DFT results

CsPd3Hg5 [P6/mmm], (0001) surface, another cut
functional: r²SCAN
surface energy: 0.41 J/m2

InSnF3 [No. 19]
functional: HSE
calculated band gap: 2.74 eV

MgSO4·H2O [C2/c]
functional: r²SCAN
energy of formation: -1.80 eV/atom
experimental value: formation enthalpy = -382.9 kcal/mol for MgSO4(H2O)1 (298 K, crystalline)

CaLa3AlSi5 [No. 38]
functional: r²SCAN
density: 4.48 g/cm³
energy above competing phases: 15 meV/atom
cohesive energy: 4.80 eV/atom
states at Fermi level: 0.45 per eV per atom

Ta4N5 [No. 87], compare: mixture
functional: LDA
volume in LDA: 10.81 Å³ per atom
formation energy in LDA: -1.475 eV per atom

HfO2: the (−111) surface of monoclinic HfO2 with 4 H added and 1 O removed, structure 7a094c
functional: our DFT code (PBEsol)
energy from the start: -0.33 eV

K2PdP2 [Cmcm]
functional: HSE
calculated band gap: 1.78 eV

Cs3I2 [No. 166]
functional: vdW-DF3-opt2
energy of formation: -1.23 eV/atom

WMo2S6 [No. 63]
functional: r2SCAN+rVV10
volume: 18.1 Å³/atom

Cr³⁺-doped Cs2LiScF6 at 4 GPa
functional: VASP and PySCF (embedded CASSCF)
²E level: 2.441 eV
Stokes shift of ⁴T2: 0.358 eV
emission energy: 1.417 eV

Al2O3: α-Al2O3 with 1 Hf, 2 O and 1 H added, and 1 Al removed, in charge state +2, structure e2da2d
functional: r²SCAN
energy from the start: -1.29 eV

TiCoGa5 [P4/mmm]
functional: BEEF-vdW
density: 6.87 g/cm³
states at Fermi level: 0.44 per eV per atom

ZnTeO3 [R-3]
functional: r2SCAN+D4
density: 5.41 g/cm³
energy above competing phases: 49 meV/atom
experimental value: ZnTeO3 (Pbca): density = 5.31 g/cm³ (experimental, not X-ray density)

YNiAl [P-62m], interstitial H
functional: r²SCAN
binding energy of one added H atom: 0.69 eV
volume that one added H atom takes up: 3.2 Å³
change of the cell's net moment with one H atom added: 0.00 μB

ordered Sr0.5Ca0.5O2 [No. 5]
functional: r²SCAN
density: 3.94 g/cm³
energy above competing phases: 12 meV/atom
cohesive energy: 4.66 eV/atom

sinhalite (MgAlBO4)
functional: DD-r2SCANH
calculated band gap: 10.51 eV